{"formula": "SnGaPt2Mg4", "sg": "P-6m2, #187", "xc": "LAK", "density of states N(E) averaged over approximately EF ± 0.2 eV [states/eV per atom]": 0.160}
{"formula": "GaAl2PAs2", "sg": "Imm2, #44", "xc": "PBEsol", "calculated direct gap Eg,dir [eV]": 1.605}
{"formula": "Al5AgIrY", "sg": "C2/m, #12", "case": "-2% uniaxial strain along [010]", "xc": "PBEsol", "density of states N(E) averaged over approximately EF ± 0.4 eV [states/eV per atom]": 0.343, "strain energy Es [meV per atom]": 2.867, "uniaxial stress σ (positive in tension) [GPa]": -2.732}
{"formula": "Hf3ZrSe3Te5", "sg": "P3m1", "case": "at 2 GPa", "xc": "HSE06+D3(BJ)", "density of states N(E) averaged over approximately EF ± 0.4 eV [states/eV per atom]": 0.170}
{"formula": "Ga2In2S5Se", "sg": "C2, #5", "xc": "PBEsol", "remark": "doubtful: the gap is so narrow that the bands may be crossed or inverted", "calculated direct gap Eg,dir [eV]": 0.129}
{"formula": "Mg2Ca6CN", "sg": "P4/mmm, #123", "case": "at 1 GPa", "xc": "CHGNet 0.3.0 (machine-learned potential)", "volume [Å3/atom]": 25.3}
{"formula": "Al4P3Bi", "sg": "I-42m, #121", "xc": "PBEsol", "elastic tensor component C33 [GPa]": 106.0, "elastic tensor component C44 [GPa]": 50.24, "Hill-averaged Poisson ratio": 0.276, "longitudinal wave velocity of the polycrystalline aggregate [km s⁻¹]": 5.775, "transverse sound velocity vt of the polycrystalline aggregate [km s⁻¹]": 3.215, "Debye temperature from elastic constants [K]": 376.0}
{"formula": "LiGeBiSe3", "sg": "P3m1", "xc": "GAM", "electron effective mass [m0]": 0.33}